Computed values

Compound; Space group; System; Method; Remark; Result
amorphous HfO2 with 6.7 OH per nm²; -; "reaction O-H* + HfCp(NMe2)3 → O-Hf(C5H5)(NMe2)2* + HNMe2 (HfCp(NMe2)3 = (cyclopentadienyl)tris(dimethylamido)hafnium) at a full inhibitor layer of trichloro(propyl)silane (bound by Si(nPr)Cl3 + H* → SiC3H7Cl2* + HCl; 2.5 per nm²), less one molecule per cell,, 1.19 nm² cell"; ωB97M-V//r²SCAN+rVV10; "not checked against measurements; a surface atom is drawn up, over an unknown barrier; from a constrained structure, not a true saddle; one patch of a glass that a learned potential made; the top may be a constrained point on the way into the layer"; "TS energy relative to separated reactants 0.34 eV; change in transition-state energy due to the inhibitor (inhibited − uninhibited, most favorable site on each) 2.15 eV"
SiC; P63mc; basal 30° Shockley partial, 4H polytype, Burgers vector 1/3⟨1-100⟩, line along ⟨11-20⟩, glide plane (0001), core structure: glide set, with its core atoms paired along the line, dipole array with cores 17 Å apart; HSE06 on r²SCAN geometries; not checked against measurements; total energy per unit length of dislocation line, E_core + E_el + E_SF, C/Si core average 1.008 eV/Å
gaseous SiF3OCH3; -; -; ωB97X-D3(BJ); -; permanent dipole moment 2.51 D
amorphous Si3N4 with 4.3 NH2 and 4.3 NH per nm²; -; etch step (*N)3Si(OH) + H2O(g) → (*N)2Si(OH)2 + *NH (H2O breaking the Si-N back bond, with a neighbouring group of the surface as the proton's relay), at the Si that starts bonded to O at 1.65, N at 1.74, N at 1.75 and N at 1.77 Å, whose 1.75 Å bond breaks, 1.16 nm² cell; HSE06-D3(BJ)//r²SCAN+rVV10; "r2SCAN+rVV10 missed its lab check on barriers; its edge-sharing tetrahedra may be unusually reactive; one patch of a glass that a learned potential made; one site of one small amorphous model; the surface is metastable, as it has a lower form"; "E_a (from the adsorbed state) 2.25 eV; barrier height relative to the separated reactants 1.69 eV; backward barrier 2.28 eV"
thermal ALD of Mo on Mo(321) from MoH2Cp2, then NH3; -; doses: 10 Pa for 2 s then 100 Pa for 10 s, with 5 s purges; a mean-field microkinetic model on optB88-vdW//rev-vdW-DF2 (worse than guessing on published processes); "this model missed its lab check; every site acts as a step edge in the model; the precursor already loosens a ligand as it lands; the model has no sink for the precursor's carbon, so any that stays limits growth; saturation is unsure, as dense layers rebuild the surface; no growth of Mo, with solid C favoured; that may be false, as this functional puts deposition too far uphill"; "net Mo GPC at 200 °C 0.00 atoms/nm²; net Mo GPC at 300 °C 0.00 atoms/nm²; net Mo GPC at 400 °C 0.00 atoms/nm²"
O vacancy holding one H in amorphous In-Zn oxide (In:Zn = 1:5); -; +1 charge state, H–Zn and H–In bond lengths 1.75 and 2.03 Å, shortest H···O distance 2.79 Å; r²SCAN; "a learned potential made the glass; this method's wavenumbers just missed their lab check"; "highest-frequency H vibrational mode (harmonic) 1140 cm⁻¹; Bader charge on H -0.46 e"
amorphous HfOF₂ model; -; reaction Hf* + 4 F* + Al(CH3)3(g) → Hf vacancy + HfF3(CH3)(g) + AlF(CH3)2(g) at a top Hf atom (originally bonded to 6 F), 1.39 nm² supercell; rev-vdW-DF2//r²SCAN+rVV10; "r2SCAN+rVV10 missed its lab check on which materials etch; one site of one small amorphous model"; overall reaction energy per removed atom 2.36 eV
tetragonal HfSiO₄ (hafnium orthosilicate); No. 141; oxygen divacancy, charge -1, spin 1/2, about C1 symmetry, nucleus: O with 1 Si at 1.70 Å and 2 Hf at 2.08 to 2.22 Å, 4.08 Å from the atom with the most spin; DD-PBE0 on HSE06 geometries; this charge is never the stable one; "¹⁷O Fermi contact term -15.5 MHz; anisotropic ¹⁷O hyperfine coupling constant b (A∥ = a + 2b) -1.98 MHz; net unpaired spin inside the atomic Voronoi polyhedron 0.017 electrons"